Within HSE06 on r2SCAN geometries, an O atom (bonded to 3 In; 1.69 Å from the defect) at interstitial H (charge -1; as a hydroxyl; nearest metals In at 2.2 Å, In at 2.4 Å, In at 2.5 Å, In at 3.0 Å and In at 3.4 Å) in amorphous form of In2O3 (remark: such values missed their lab check; a learned potential made the glass; it may ionize in a larger cell; metals trap two of the electrons, and in HSE06 such forms are almost never as stable as charge +1) is found to have a C_Q(¹⁷O) of 5.93 MHz.

the reaction Rh(Me-amd)* + O* → Rh(CH3NC(CH3)NCH2)* + OH* on Rh(111) (Me-amd: N,N'-dimethylacetamidinate) was studied in optB88-vdW//rev-vdW-DF2 (remark: the same calculation in rev-vdW-DF2 missed its lab check), where its E_act vs. separately adsorbed reactants equals 1.18 eV.

An ordered monolayer of the aminosilane C16H21NSi (O-H* + R-SiMe2(NMe2) → O-SiMe2R* + HNMe2, R = biphenyl-4-yl) on α-Al2O3(0001) (hydroxylated, 15.3 μ-OH/nm²) (coverage 2.04 molecules nm⁻², 2 per surface cell) was studied in rev-vdW-DF2, where its mean number of surface anchoring bonds equals 1 per molecule and its average length of the bonds between the molecule's silicon and surface oxygen equals 1.67 angstrom.

Within transition-state theory on r2SCAN+rVV10, bis(tert-butylimido)bis(dimethylamido)molybdenum adsorbed on bare TiSi2 (C54) (001) (lateral cell area: 1.57 nm²) (remark: not checked against measurements; includes a rearrangement of the surface; the adsorbed molecule has a nearly broken bond; the slab has a lower form) is found to have a molecular desorption activation energy from the local Arrhenius slope at 250 °C of 3.67 eV, a log10(A_des / s⁻¹) for molecular desorption at 250 °C of 24.6, a log10(k_des/s⁻¹) for molecular desorption at 150 °C of -19.2, a log10(k_des/s⁻¹) for molecular desorption at 250 °C of -10.8, a log10(k_des/s⁻¹) for molecular desorption at 350 °C of -5.2 and a log10(k_des/s⁻¹) for molecular desorption at 450 °C of -1.1.